First-principles data

Q: What does PET-OMat-S (machine-learned potential) give for TiSnS4 (space group Imma) (1 + 1 superlattice)?
A: The volume is 22.3 Å³/atom.

Q: What does GGA-PBEsol give for U2SOTe2 (space group P21/m) (2 + 2 superlattice)?
A: The mean distance from O to its 4 nearest neighbours is 2.282 Å and the mean distance from S to its 4 nearest neighbours is 2.696 Å.

Q: What does TPSS give for HfRh2AsP (space group P3m1) (1/1 SL)?
A: The density of states within about 0.4 eV of the Fermi level is 0.526 states/eV per atom.

Task: estimate the GGA-PBEsol result for MoAs2 (space group Cmc2_1).
Answer: calculated band gap 0.00 eV
Measurements on MoAs2 (C2/m) find a band gap of 0 eV (a metal, no gap).